Calculated properties

According to hybrid DFT (HSE06), La2Co3Ge in R-3m has a DOS within ~0.2 eV of EF of 0.514 states/eV per atom.
According to hybrid DFT (HSE06), TiScP2 in R-3m (20 GPa) has a DOS within ~0.2 eV of EF of 0.362 states/eV per atom and an average vF of 6.153 10⁵ m/s.
According to SG4, TiHf2Se4Te2 in P3m1 (shear strain of +4.5% between the [11-20] and [0001] directions) has a DOS within ~0.2 eV of EF of 0.262 states/eV per atom.
According to r2SCAN+rVV10, Pd2BaSi in R-3m (lattice fixed to that of BaPd2Ga) has a DOS within ~0.2 eV of EF of 0.565 states/eV per atom and an average vF of 5.857 10⁵ m/s.
At the optB88-vdW level, Al2TiMo in P4/mmm shows a DOS within ~0.2 eV of EF of 0.637 states/eV per atom and an average vF of 3.829 10⁵ m/s.
At the r2SCAN+D3(BJ) level, Pt2TaSSe5 in P3m1 (3 GPa) shows a DOS within ~0.2 eV of EF of 0.282 states/eV per atom.
At the optB88-vdW level, La2B3C in Imm2 shows a DOS within ~0.2 eV of EF of 0.370 states/eV per atom.
According to AM05, Al3PtRhRu in Amm2 (-3% (001) biaxial strain) has a DOS within ~0.2 eV of EF of 0.205 states/eV per atom.
According to LAK, La2NCl in R-3m has a DOS within ~0.2 eV of EF of 0.264 states/eV per atom and an average vF of 3.893 10⁵ m/s.
At the MS2 level, LiO8 in C2 (under biaxial strain of -2.4% in the (001) plane, other dimensions fixed) shows a DOS within ~0.2 eV of EF of 0.248 states/eV per atom.
At the DFT-PBEsol level, HfSc2C2 in Immm shows a DOS within ~0.2 eV of EF of 0.432 states/eV per atom, a shear modulus (VRH average) of 100.7 GPa, a polycrystalline Young's modulus (Hill) of 243.7 GPa, a νH of 0.210, a longitudinal wave velocity of the polycrystalline aggregate of 6.494 km/s and a speed of sound (shear waves, polycrystal) of 3.935 km/s.
According to DFT (r2SCAN), Al2BaC2 in P-3m1 (lattice fixed to that of SrAl2C2) has a DOS within ~0.2 eV of EF of 0.121 states/eV per atom.
According to AM05, Al3FeTaZr in R3m has a DOS within ~0.2 eV of EF of 0.866 states/eV per atom, a spin polarization ratio near the Fermi energy of -11.00 % and a maximum site-projected spin moment of 1.602 μB.
At the r2SCAN+rVV10 level, CuCo3Ta2 in R-3m (shear strain of +6.75% between the [0001] and [1-100] directions) shows a DOS within ~0.2 eV of EF of 0.912 states/eV per atom, an energy difference ΔE with respect to the unstrained lattice of 20.25 meV/atom and a shear stress τ of 7.824 GPa.
According to DFT-PBEsol, Au4GaAl3 in P4/mmm has a DOS within ~0.2 eV of EF of 0.349 states/eV per atom.
According to hybrid DFT (HSE06), A15 SnMo3 (+1.6% (110) biaxial strain) has a DOS within ~0.2 eV of EF of 0.491 states/eV per atom, an energy difference ΔE with respect to the unstrained lattice of 10.51 meV/atom and an average in-plane normal stress (+ tensile, − compressive) of 6.363 GPa.
According to hybrid DFT (HSE06), In2AlBi3 in Cm has a DOS within ~0.2 eV of EF of 0.363 states/eV per atom.
At the hybrid DFT (HSE06) level, Mg2LuZn4 in I4/mmm shows a DOS within ~0.2 eV of EF of 0.292 states/eV per atom.
At the WC level, RhSn in P63/mmc shows a DOS within ~0.2 eV of EF of 0.378 states/eV per atom and an average vF of 7.709 10⁵ m/s.
At the r2SCAN+rVV10 level, Al2AgNiRu in I4mm (+2.25% (001) biaxial strain) (remark: doubtful: the average over energy may be far from the value at the Fermi level itself, and can even change the other way) shows a DOS within ~0.2 eV of EF of 0.389 states/eV per atom.
At the r2SCAN+SOC level, TaZr3N4 in Pmm2 shows a DOS within ~0.2 eV of EF of 0.342 states/eV per atom.
According to DFT-PBEsol, TiNbRu2 in P4/mmm (+1.2% shear strain between [100] and [001]) has a DOS within ~0.2 eV of EF of 1.023 states/eV per atom, an average vF of 3.232 10⁵ m/s, an energy difference ΔE with respect to the unstrained lattice of 0.604 meV/atom and a shear stress τ of 1.063 GPa.
According to AM05, Ni5ZrAs in P4/mmm has a DOS within ~0.2 eV of EF of 0.477 states/eV per atom.
At the DFT (LDA) level, Hg2MgSSe2 in P3m1 shows a DOS within ~0.2 eV of EF of 0.413 states/eV per atom.